{"compound": "CsCdInF6", "space_group": "Imma", "system": "element: F", "method": "r2SCAN-L", "change in mean ¹⁹F isotropic shielding with volume [ppm per %]": 1.00, "Ω_max(¹⁹F) [ppm]": 79}